Computed values

Q: What does mBEEF give for Ag7 Au1 Ca2 P4 (space group Pm) (+2.4% biaxial strain in (001), no Poisson relaxation)?
A: The density of states within about 0.4 eV of the Fermi energy is 0.148 states/eV per atom.

Q: What does MS-B86bl give for ScTaMoIr (space group F-43m) (on the lattice of TiTaMoIr)?
A: The density of states within about 0.2 eV of the Fermi energy is 0.912 states/eV per atom and the mean Fermi speed is 3.433 10⁵ m/s.

Q: What does PET-OMat-S (machine-learned potential) give for Al3 Cr1 Ni2 (space group P4/mmm) (remark: not the ground state)?
A: The isotropic shear modulus μ (Hill approximation) is 72.44 GPa, the Young's modulus (Voigt–Reuss–Hill average) is 186.3 GPa, the stiffness matrix element C11 is 207.1 GPa, the stiffness matrix element C12 is 101.2 GPa, the stiffness matrix element C13 is 127.7 GPa and the stiffness matrix element C33 is 179.5 GPa.

Task: estimate the PET-OMat-S (machine-learned potential) result for Fe3 Ni4 Pt1 (space group C2/m) ((010) biaxial strain, ε = -3%).
Answer: E_strain 14.74 meV/atom and mean in-plane normal stress in the tension-positive convention -7.043 GPa